[r2SCAN with HSE06 band edges] strontium orthogermanate (Sr2GeO4) [Fddd, No. 70], O vacancy (remark: further charges may be stable): zero phonon line (electron capture at charge +2) = 2.63 eV, relaxation energy (electron capture at charge +2) = 1.92 eV, mean phonon energy (electron capture at charge +2) = 14 meV, lower bound on the Huang Rhys factor (electron capture at charge +2) = 139.2, classical barrier to nonradiative capture (electron capture at charge +2) = 0.07 eV